## B2 CuPd (space group Pm-3m, no. 221), (110) facet
PET-MAD, on structures that it relaxed and DFT didn't results
remark: on (110), next to Cu and Pd
E_ads(dissociated H2, adjacent fragments, MLIP//MLIP): -0.96 eV